Simulation summary

Compound	Space group	System	Method	Remark	Result
indium gallium oxide (amorphous, 1 In per 5 Ga)	-	Ga atom (bonded to 5 O; to 4 O without the defect; 3.03 Å from the defect) at an O vacancy holding one H (charge +1; as H on metal; the missing O was bonded to 1 In and 2 Ga; nearest metals Ga at 1.8 Å, In at 2.3 Å, Ga at 3.0 Å, Ga at 3.6 Å and Ga at 3.7 Å)	DFT (r2SCAN)	not checked against measurements; a learned potential made the glass; includes a lasting rearrangement of the glass; without the cell's charged background, about 0.2 eV higher per unit of positive charge; with the core hole its sign may differ	initial-state ΔBE(Ga 1s) vs. the Ga mean in the defect-free film 0.20 eV; Ga 1s BE shift (initial state only, same atom, defective minus pristine) 0.54 eV
amorphous In-Zn oxide (In:Zn = 2:1)	-	O atom (bonded to 3 In; 3.06 Å from the defect) at an O vacancy holding one H (charge -1; as H on metal; the missing O was bonded to 3 In; nearest metals In at 1.7 Å, In at 1.9 Å, In at 2.2 Å, In at 3.3 Å and In at 3.7 Å)	DFT (r2SCAN)	such values missed their lab check; a learned potential made the glass; it may ionize in a larger cell; metals trap two of the electrons, and in HSE06 such forms are almost never as stable as charge +1	nuclear quadrupole coupling constant C_Q of ¹⁷O -4.01 MHz; ηQ 0.40
Cu	Fm-3m	cleavage along a (100) plane doped with Mo at Cu sites, 3.92 Mo per nm² or 1 per 4 primitive cells of the plane, neutral cell, cut between atomic planes 1.79 Å apart, with Mo in the crystal before cleaving	DFT (r2SCAN)	-	q_Bader(Mo) 0.52 e; minimum Mo-Cu distance 2.527 angstrom
MgO	-	Ni_{Mg} defect, net spin 1 μB at charge +1 and 2 μB at charge 0	DD-r²SCAN	such values missed their lab check	emission FWHM at 0 K for electron capture in charge state +1 0.84 eV
a-In–Ga–Zn–O with cation ratio In:Ga:Zn = 1:3:2	-	O atom (bonded to 2 Ga and 1 Zn; 2.56 Å from the defect) at an O vacancy with one H 3.9 Å away (charge -1; as H on metal; the missing O was bonded to 1 Ga and 3 Zn; the metals nearest to the vacant site are Ga at 1.6 Å, Zn at 1.6 Å, Ga at 2.0 Å, Ga at 3.2 Å and Ga at 3.3 Å)	LAK on r²SCAN geometries	such values missed their lab check; a learned potential made the glass; it may ionize in a larger cell; metals trap two of the electrons, and in HSE06 such forms are almost never as stable as charge +1	nuclear quadrupole coupling constant C_Q of ¹⁷O 3.92 MHz
bare TiO2(110) in the rutile structure	-	ordered monolayer of the thiol C11H24OS (R-SH → RS* + H*, R = 11-hydroxyundecyl, H* on a surface anion)	rev-vdW-DF2	not checked against measurements; sensitive to the slab's thickness; a small difference, which magnifies errors; at one density or more, protons moved, so the layer isn't quite the equation's product	differential reaction energy per molecule from 2.61 to 3.49 molecules/nm² (negative = favorable) -1.9 eV
Ir(111) (clean surface)	-	F atom (in F5W; bonded to W; F-W 1.83 Å; one of 2 alike) of the adsorbed product of the step WF6 → WF5* + F*, coverage 0.98 per nm²	r²SCAN+rVV10	the product may have lower forms	height z (z = 0 at the top heavy atom of the adsorbate-free surface) 3.1 angstrom
ordered Ga0.25Al0.75P	P-43m	Ta_{Ga} defect, an ordered alloy	DD-RSH-CAM	-	emission linewidth at 300 K for hole capture by the 0 charge state 0.23 eV
monoclinic HfO2	P21/c	Zr on Hf's site next to Zr on Hf's site, charge -1, spin 1/2, about C1 symmetry, nucleus: Hf with 7 O at 2.03 to 2.25 Å, 3.35 Å from the atom with the most spin	hybrid DFT (HSE06)	hardly checked against measurements for such a metal; the isotropic part lacks core polarization	principal component of A(¹⁷⁷Hf) with the smallest absolute value -4.80 MHz; ¹⁷⁷Hf A-tensor eigenvalue of intermediate magnitude -6.88 MHz; largest-magnitude principal value of the ¹⁷⁷Hf hyperfine tensor -7.59 MHz
alpha-quartz GeO2	P3121	F on O's site next to Hf on Ge's site, charge +1	DFT (r2SCAN)	-	average Bader charge of 2 O atoms 1.9 Å from the defect center -1.23 e; Bader effective charge of an individual O atom at a distance of 2.0 Å from the defect center -1.24 e; Bader effective charge of an individual Ge atom at a distance of 3.1 Å from the defect center 2.56 e; average Bader charge of 2 O atoms 3.3 Å from the defect center -1.25 e; Bader effective charge of an individual Ge atom at a distance of 3.4 Å from the defect center 2.49 e; Bader effective charge of an individual O atom at a distance of 3.6 Å from the defect center -1.31 e
Si	-	Au_{Si}–Bi_{Si} pair, charge -1, spin 1/2, about C1 symmetry, nucleus: Si with 4 Si at 2.36 to 2.37 Å, 3.81 Å from the atom with the most spin, mean of 2 alike	PBEsol on HSE06 geometries	the isotropic part lacks core polarization	²⁹Si isotropic hyperfine coupling constant -21.5 MHz; ²⁹Si dipolar hyperfine coupling T (A∥ = a_iso + 2T) -3.32 MHz
Co(0001) (clean surface)	-	Co atom (in C5H5Co; bonded to 5 C, and to 3 Co of the surface) of the adsorbed product of the step Co(C5H5)(CO)* → Co(C5H5)* + CO* (earlier: CoCp(CO)2 dissociates at its bond to CO), coverage 1.19 per nm²	PBEsol ΔSCF on r²SCAN+rVV10 geometries	its lab check passed, but had no case like this; its calibration, in a metal, may not carry over; the product may have lower forms; about the mean of a spin-split line; less sure for a transition metal in a compound	BE(Co 2p3/2) relative to the Fermi edge with single-line experimental calibration 778.28 eV